First-principles data

reaction Hdmpd* → dmpd* + H* on Ru(10-15), Hdmpd: 2,4-dimethyl-1,3-pentadiene, dmpd: 2,4-dimethylpentadienyl
functional: harmonic transition-state theory on RPBE//rev-vdW-DF2
log10 k_fwd (s⁻¹) at 200 °C: 9.9
log10 k_fwd (s⁻¹) at 300 °C: 10.4
log10 k_fwd (s⁻¹) at 400 °C: 10.7
log10 of the reverse rate constant in s⁻¹ at 300 °C, per site at unit coverages: 5.8
log10 of the reactive sticking coefficient at 300 °C: 0.0

adsorbate-free Ir (111) facet, O atom (in MoO2; bonded to Mo, and to Ir of the surface) of the adsorbed product of the step MoO2Cl* → MoO2* + Cl* (earlier: MoO2Cl2 dissociates at its bond to Cl), areal coverage of 0.98 per square nanometer
functional: r2SCAN ΔSCF on r2SCAN+rVV10 geometries
remark: its lab check passed, but had no case like this; the product may have lower forms
binding energy E_b of the oxygen 1s level with respect to the Fermi energy after calibration to one experimental line: 529.48 eV